Q: What does PBEsol+D3(BJ) give for a sheet of Bi2InSbS6 (remark: doubtful)?
A: The ionization energy is 6.17 eV.

Task: estimate the PW91 result for a two-dimensional (2D) nanosheet of platinum dioxide (PtO2) (biaxial strain ε∥ = +0.8%).
Answer: ionization energy 7.20 eV